Within DD-RSH-CAM, interstitial N in Hf3O3N2 (space group Cm) is found to have a trap level Et − Ev (5+/3+) of 1.48 eV, a trap depth Ec − Et (5+/3+) of 3.89 eV, a trap level Et − Ev (3+/+) of 1.72 eV, a trap depth Ec − Et (3+/+) of 3.64 eV, a trap level Et − Ev (+/0) of 2.15 eV and a trap depth Ec − Et (+/0) of 3.22 eV.
Within r2SCAN with HSE06 band edges, Nb vacancy in BaAlNbO5 (space group C2/c) (remark: further charges may be stable) is found to have a trap level Et − Ev (3+/−) of 1.66 eV, a trap depth Ec − Et (3+/−) of 2.82 eV, a trap level Et − Ev (−/2−) of 1.88 eV, a trap depth Ec − Et (−/2−) of 2.60 eV, a trap level Et − Ev (2−/3−) of 1.93 eV and a trap depth Ec − Et (2−/3−) of 2.55 eV.
The Li interstitial in α-PbO2-type magnesium fluoride was studied in HSE06, where its trap level Et − Ev (+/0) equals 9.41 eV and its trap depth Ec − Et (+/0) equals 0.25 eV.
Within r2SCAN+rVV10 with HSE06 band edges, a Co atom occupying a Mg lattice site in MgCdTeSe (space group R3m) is found to have a trap level Et − Ev (0/−) of 1.45 eV and a trap depth Ec − Et (0/−) of 0.38 eV.
S on O's site next to interstitial Li in monoclinic HfO2 (space group P21/c) was studied in HSE06 (remark: some electrons of S_O–Li_i(0) may be the host's own; a level of S_O–Li_i may be missing), where its trap level Et − Ev (+/0) equals 5.23 eV and its trap depth Ec − Et (+/0) equals 0.45 eV.
Within HSE06, a B atom occupying a C lattice site in Ho2Si4CN6 (space group P2_1/c) (remark: 4f levels left out) is found to have a trap level Et − Ev (2+/+) of 0.02 eV, a trap depth Ec − Et (2+/+) of 4.40 eV, a trap level Et − Ev (+/0) of 0.61 eV, a trap depth Ec − Et (+/0) of 3.82 eV, a trap level Et − Ev (0/−) of 1.09 eV and a trap depth Ec − Et (0/−) of 3.33 eV.
A Tm-on-Zn antisite in CsTmZnSe3 (space group Cmcm) was studied in DD-RSH-CAM (remark: further charges may be stable; 4f levels left out), where its trap level Et − Ev (+/0) equals 3.03 eV, its trap depth Ec − Et (+/0) equals 0.63 eV, its trap level Et − Ev (0/−) equals 3.61 eV and its trap depth Ec − Et (0/−) equals 0.05 eV.
Within r2SCAN+rVV10 with HSE06 band edges, Co on Zn's site in CdZn3Te4 (space group P-43m) is found to have a trap level Et − Ev (0/−) of 1.38 eV and a trap depth Ec − Et (0/−) of 0.66 eV.
A Cl atom occupying an O lattice site in Mg3ZnO4 (space group Cmmm) (Wyck. 4h, x/a = 0.25, y/b = 0, z/c = 0.5) was studied in r2SCAN with HSE06 band edges, where its trap level Et − Ev (+/0) equals 5.26 eV and its trap depth Ec − Et (+/0) equals 0.03 eV.
Within HSE06, O vacancy in L-SbOF (space group Pnma) (remark: further charges may be stable) is found to have a trap level Et − Ev (2+/0) of 2.45 eV and a trap depth Ec − Et (2+/0) of 1.74 eV.
Interstitial O in Ca2ZnO3 (space group Cmc21) was studied in HSE06, where its trap level Et − Ev (+/0) equals 0.15 eV, its trap depth Ec − Et (+/0) equals 3.92 eV, its trap level Et − Ev (0/−) equals 1.99 eV, its trap depth Ec − Et (0/−) equals 2.08 eV, its trap level Et − Ev (−/2−) equals 2.32 eV and its trap depth Ec − Et (−/2−) equals 1.75 eV.
The H interstitial in Ga2Te3 (gallium(III) telluride) (space group Cc) was studied in HSE06, where its trap level Et − Ev (+/−) equals 0.79 eV and its trap depth Ec − Et (+/−) equals 0.55 eV.
O on As's site in BeAs2 (space group C2/c) (site 8f at 0.17 0.06 0.93) was studied in DD-RSH-CAM, where its trap level Et − Ev (0/−) equals 0.35 eV, its trap depth Ec − Et (0/−) equals 0.65 eV, its trap level Et − Ev (−/2−) equals 0.87 eV and its trap depth Ec − Et (−/2−) equals 0.13 eV.
An In atom occupying a Cd lattice site in Cs2CdSn3Se8 (space group P2_12_12_1) was studied in HSE06 (remark: further charges may be stable), where its trap level Et − Ev (+/0) equals 1.98 eV and its trap depth Ec − Et (+/0) equals 0.04 eV.
The H interstitial in HgCdO2 (space group R-3m) was studied in DD-RSH-CAM, where its trap level Et − Ev (+/0) equals 2.79 eV and its trap depth Ec − Et (+/0) equals 0.07 eV.
Within r2SCAN with HSE06 band edges, a Ge vacancy defect in LiAlGe (space group F-43m) (remark: further charges may be stable) is found to have a trap level Et − Ev (+/0) of 0.21 eV and a trap depth Ec − Et (+/0) of 0.20 eV.